Within a collision-limit estimate on PBE0-D3(BJ), the gas-phase reaction WCl(OiPr)5 → WCl(OiPr)4 + OiPr (remark: not checked against measurements) is found to have a maximum possible log10 k∞ at 200 °C, k∞ in s⁻¹ of -13.2, a maximum possible log10 k∞ at 300 °C, k∞ in s⁻¹ of -7.2 and a maximum possible log10 k∞ at 400 °C, k∞ in s⁻¹ of -3.0.